We ran DFT-r2SCAN on an O atom (bonded to 1 In, 1 Ga and 1 Zn; 3.79 Å from the defect) at an O vacancy (charge 0; the missing O was bonded to 2 In, 1 Ga and 1 Zn; nearest metals Ga at 1.4 Å, Zn at 1.6 Å, In at 2.5 Å, In at 2.9 Å and Ga at 3.1 Å) in amorphous InGaZnO4 of low density (5.53 g/cm³) (remark: such values missed their lab check; a learned potential made the glass) and found that its quadrupole coupling C_Q of ¹⁷O is 5.89 MHz and its field-gradient asymmetry η is 0.54. We ran ωB97M-V//r2SCAN+rVV10 on the reaction O-H* + MoO2Cl2 → O-MoO2Cl* + HCl at a full inhibitor layer of benzotriazole (bound by benzotriazole + OH* → C6H4N3* + H2O; 3.6 per nm²) on amorphous Al2O3 surface with an OH density of 7.2 nm⁻² (supercell area of 1.11 nm²) (remark: not checked against measurements; one patch of a glass that a learned potential made; the slab has a lower form) and found that its transition-state energy (relative to the separated reactants) is 0.93 eV, its activation barrier (from the adsorbed state) is 1.48 eV, its reaction energy (from the separated reactants to the adsorbed products) is 0.27 eV and its reaction energy (from the separated reactants to the separated products) is 0.85 eV. We ran DFT-r2SCAN on heavily doped SiGe (F-43m) with 1.56% substitution of Si by N ([N] = 3.7×10²⁰ cm⁻³) (ordered alloy supercell, periodic charge-neutral doping, pristine r2SCAN lattice constants, SOC not included) (remark: not checked against measurements; one dopant per cell can't show mixed charge states) and found that its number of free carriers per dopant in the host's bands is 0.00. When the surface reaction Mo(acac)2(ads) → Mo(CH3C(O)CC(CH3)O)(acac)(ads) + H(ads) on Mo(110) (acac: acetylacetonate) is calculated with harmonic transition-state theory on optB88-vdW//rev-vdW-DF2 (remark: the same calculation in rev-vdW-DF2 missed its lab check on barriers), the log10 of the forward rate constant in s⁻¹ (200 °C) is 1.5, the log10 of the forward rate constant in s⁻¹ (300 °C) is 3.5, the log10 of the forward rate constant in s⁻¹ (400 °C) is 5.0 and the log10 of the backward rate constant in s⁻¹ (300 °C, per site at unit coverages) is -2.0.